First-principles data

Crystal & Space group & Method & Result \\
\hline
ordered Tl$_{3}$Ta$_{0.5}$Nb$_{0.5}$Se$_{4}$ & P$\bar{4}$3m, No. 215 & PET-MAD-S 1.6 (machine-learned potential) & incompressibility 22 GPa \\
InScAlGaO6 & R3 & SevenNet-0 (machine-learned potential) & stiffness matrix element C44 71.56 GPa; maximum phonon frequency at Γ (simulation cell) 641.9 cm-1; excess enthalpy over a mechanical mixture of R3 InAlGa$_{2}$O$_{6}$ and R3 InSc$_{2}$AlO$_{6}$ -2.306 meV per atom; polycrystalline Poisson's ratio ν (Hill average) 0.323; speed of sound (longitudinal, polycrystalline) 7.261 km/s; aggregate shear-wave velocity V$_{S}$ 3.716 km/s \\